Formula, Symmetry, Case, Functional, Remark, Result
quartz (silica), P3221, "complex formed by oxygen-site carbon and a fluorine interstitial defect, charge +1, C1 symmetry, local vibrational mode: the 2nd highest of 2, an asymmetric Si-C-Si stretch, in a phonon gap", r2SCAN meta-GGA, -, fraction of the mode's kinetic energy localized on the defect's C atom 0.79; kinetic energy fraction of the mode localized on a Si neighbor at 1.90 Å from the defect C 0.10; kinetic energy fraction of the mode localized on a Si neighbor at 1.91 Å from the defect C 0.07; tilt of the defect C atom's oscillation direction away from the c-axis 53 deg
4H-silicon carbide, -, "complex formed by a carbon-on-silicon antisite defect and a carbon self-interstitial, 4H polytype, charge +1, Cs symmetry, local vibrational mode: the 6th highest of 7, mostly of atoms other than the defect's C and C, in a phonon gap", r2SCAN meta-GGA, -, fractional contribution to the mode's kinetic energy from one C neighbor 1.52 Å from the defect C (top contributor of 2 such neighbors) 0.20; fractional contribution to the mode's kinetic energy from one C neighbor 1.48 Å from the defect C (top contributor of 2 such neighbors) 0.18; fractional contribution to the mode kinetic energy from the lesser contributor of 2 carbon atoms 1.52 Å from the defect's carbon 0.16; squared amplitude of the normalized mass-weighted eigenvector on a C atom close to the defect 0.07; fractional contribution to the mode kinetic energy from the lesser contributor of 2 carbon atoms 1.48 Å from the defect's carbon 0.04
m-hafnium oxide, -, "complex formed by oxygen-site carbon and oxygen-site nitrogen, charge +1, at a 3-fold site of O, C1 symmetry, local vibrational mode: the only one, mainly a stretch of N-C", r2SCAN meta-GGA, -, fraction of the mode's kinetic energy localized on the defect's C atom 0.57; fraction of the mode's kinetic energy localized on the defect's N atom 0.43
β-Si3N4, P63/m, "C on Si's site next to Ge on Si's site, charge -1, C1 symmetry, local vibrational mode: the only one found about its light atoms, mostly of atoms other than the defect's C, in a phonon gap", r2SCAN meta-GGA, "the defect has a further local mode, which wasn't calculated", mode kinetic energy fraction on N at 1.43 Å from the defect's C 0.31; mode kinetic energy fraction on N at 1.46 Å from the defect's C 0.12; squared amplitude of the normalized mass-weighted eigenvector on a N atom close to the defect 0.08; fraction of the mode's kinetic energy on a nearby Si atom (larger contribution of 2 such atoms) 0.07; squared amplitude of the normalized mass-weighted eigenvector on a nearby Si atom (smaller value of 2 such atoms) 0.07; mode kinetic energy fraction on N at 1.45 Å from the defect's C 0.04
silicon-I, -, "complex formed by carbon at a substitutional site and nitrogen at a substitutional site, charge -1, C3v symmetry, local vibrational mode: the highest of 2, 2-fold degenerate", r2SCAN meta-GGA, -, "fraction of the mode's kinetic energy localized on the defect's C atom 0.81; fraction of the mode's kinetic energy on a Si atom 1.86 Å from the defect's C atom (larger fraction of 2 such atoms) 0.07; squared amplitude of the normalised mass-weighted eigenvector on a Si atom 1.86 Å from the defect C, smaller of 2 such values 0.06; kinetic energy fraction of the mode localized on a Si neighbor at 1.87 Å from the defect C 0.06"
wurtzite gallium nitride, -, "gallium-site boron, charge 0, C3v symmetry, local vibrational mode: the highest of 4, 2-fold degenerate", r2SCAN meta-GGA, may lie within the host's longitudinal optical band, fraction of the mode's kinetic energy localized on the defect's B atom 0.36; mode kinetic energy fraction on N at 1.67 Å from the defect's B 0.11; mode kinetic energy fraction on N at 1.68 Å from the defect's B 0.10; mode kinetic energy fraction on N at 1.66 Å from the defect B atom (higher value of 2 such neighbors) 0.07; fraction of the mode's kinetic energy on an N atom 1.66 Å from the defect's B (smaller fraction of 2 such atoms) 0.07